Computed values

When RuO3(OH)(ads) → RuO4(ads) + H(ads) on RuAl(110) with mixed Al/Ru termination is calculated with rev-vdW-DF2 (remark: this method puts whole depositions too far uphill), the reaction energy E_rxn, non-interacting separate adsorbates is -0.68 eV. We ran PBEsol on amorphous Ni60Al15C25 (melt-quenched, begun with parallel moments) (remark: some light atoms bonded to each other; a learned potential made the glass) and found that its Al–Al distance of closest approach is 2.58 Å, its smallest distance between aluminum and carbon atoms is 2.03 Å, its smallest distance between aluminum and nickel atoms is 2.27 Å, its C–C distance of closest approach is 1.36 Å, its smallest distance between carbon and nickel atoms is 1.81 Å and its Ni–Ni distance of closest approach is 2.24 Å. When the reaction Ta(NH3)Cp2* → Ta(NH2)Cp2* + H* on N-terminated ε-TaN(10-11) is calculated with harmonic transition-state theory on r²SCAN+rVV10//rev-vdW-DF2 (remark: the same calculation in rev-vdW-DF2 missed its lab check on barriers), the log10(kf/s⁻¹) at 200 °C is 5.6, the log10(kf/s⁻¹) at 300 °C is 6.8, the log10(kf/s⁻¹) at 400 °C is 7.7 and the log10 kb (s⁻¹ per site, unit coverages) at 300 °C is -3.6. When an O atom (bonded to 2 In, 1 Ga and 1 Zn; 2.96 Å from the defect) at an O vacancy with one H 3.9 Å away (charge -1; as H on metal; the missing O was bonded to 1 In and 2 Ga; the metals nearest to the vacant site are In at 1.4 Å, Ga at 1.7 Å, Zn at 2.2 Å, Ga at 2.8 Å and Zn at 3.6 Å) in amorphous In-Ga-Zn-O (In:Ga:Zn = 1:2:1) is calculated with r²SCAN (remark: not checked against measurements; a learned potential made the glass; metals trap two of the electrons, and in HSE06 such forms are almost never as stable as charge +1; without the cell's charged background, about 0.2 eV higher per unit of positive charge; with the core hole its sign may differ), the O 1s BE shift (initial state only) vs. mean O BE of the defect-free film is 0.19 eV and the initial-state oxygen 1s core-electron binding energy minus that of the same atom without the defect is 0.44 eV. When an Au atom occupying an W site in amorphous W36Si14N50 (mean over sites) is calculated with RPBE on r²SCAN geometries (remark: not checked against measurements; a learned potential made the glass; some hops differ from the host atom's; only 1 site gave a value; sites were chosen for an easy hop of the host's atom), the vacancy-hop activation energy relative to W self-diffusion (migration barrier difference minus binding energy) is -0.67 eV. When solid C15H30N3O6Sb (SMILES CCN(CC)C(=O)[O][Sb]([O]C(=O)N(CC)CC)[O]C(=O)N(CC)CC) (molecular crystal, space group R-3, 2 formula units per primitive cell) is calculated with r²SCAN-D4//rev-vdW-DF2 (remark: the same calculation in rev-vdW-DF2 missed its lab check on differences between like compounds; melting and decomposition are ignored), the log10 vapour pressure (Pa) at 25 °C is -6.9, the log10 vapour pressure (Pa) at 150 °C is 1.6, the log10 vapour pressure (Pa) at 200 °C is 3.8, the log10 vapour pressure (Pa) at 250 °C is 5.5 and the temperature at which the vapour pressure of the solid reaches 1 Torr is 434 K. When the Mn_Mo defect in MoC (molybdenum carbide) (P-6m2) is calculated with r²SCAN (remark: not checked against measurements), the solution energy of Mn relative to bulk Mn and bulk Mo is 1.49 eV. When the Li_La defect in A-La2O3 is calculated with HSE06 (remark: this charge state isn't settled), the closest lithium–oxygen distance, charge state -2 is 2.05 Å and the displacement of Li from the lattice site in charge state -2 is 0.75 Å.